Calculated properties

Crystal & Symmetry & Method & Result \\
\hline
CuAmF$_6$ & Fm$\bar{3}$m & DFT (r2SCAN) & magnetisation μ$_{0M}$ 0.33 T \\
Hf4FeCu3 & Pmmm & DFT (r2SCAN) & magnetisation μ$_{0M}$ 0.070 T; spin polarisation at the Fermi level 32 % \\
ScZrFeNi & P4mm & DFT (r2SCAN) & magnetisation μ$_{0M}$ 0.14 T; spin polarisation at the Fermi level 6 % \\
Y$_6$CTe$_2$ & P2$_1$/c & r2SCAN+rVV10 & magnetisation μ$_{0M}$ 0.072 T; spin polarisation at the Fermi level -6 % \\
BaSrCu & Pm & r2SCAN+rVV10 & magnetisation μ$_{0M}$ 0.009 T; spin polarisation at the Fermi level 5 % \\
InCrF$_4$ & C2/m & r2SCAN+U+rVV10 & magnetisation μ$_{0M}$ 0.36 T \\
Ba$_7$Ag(BO$_3$)$_6$ & P$\bar{1}$ & DFT (r2SCAN) & magnetisation μ$_{0M}$ 0.024 T \\
Rb3Ac2PuSe6 & C2/m & r2SCAN+rVV10 & magnetisation μ$_{0M}$ 0.14 T \\